First-principles data

orthorhombic Ag₂GeTeS₂ [Imm2] by DFT-r2SCAN -> formation energy -0.23 eV/atom
rhombohedral Sb₄Te₃ [R3̄m] by r2SCAN+rVV10 -> formation energy -0.09 eV/atom
Cu3AlSe4 [I-42m] by r2SCAN+rVV10 -> formation energy -0.46 eV/atom
monoclinic BiPt₃SbSe₂ [C2/m] by DFT-r2SCAN -> formation energy -0.36 eV/atom
rhombohedral Tl₃SbS₃ [R3m] by r2SCAN+rVV10 -> formation energy -0.43 eV/atom
orthorhombic CdErCsTe₃ [Cmcm] by HSE06+D3 -> formation energy -1.25 eV/atom
LaNiRuB2 [I-4m2] by DFT-r2SCAN -> formation energy -0.53 eV/atom
orthorhombic Cs₃O₄ [Fdd2] by DFT-r2SCAN -> formation energy -1.07 eV/atom
monoclinic ScTm₇Pb₁₆Sb₈O₄₈ [C2] by r2SCANh -> formation energy -2.08 eV/atom
Li2SiS3 [Cmc21] by r2SCAN+rVV10 -> formation energy -1.21 eV/atom
trigonal AgBaNaH₄ [P3m1] by DFT-r2SCAN -> formation energy -0.32 eV/atom
monoclinic Ge₄SiSe₆ [Cc] by r2SCAN+rVV10 -> formation energy -0.18 eV/atom